Computed values

ordered In0.4Ga0.4Al0.2N (Imm2, No. 44); GGA-PBEsol; CBM effective mass 0.12 m_e
C1 Mg3 Te1 (Pm-3m, No. 221), biaxially strained by -2.4% in the (001) plane; HSE06@PBE; theoretical Eg (direct) 1.162 eV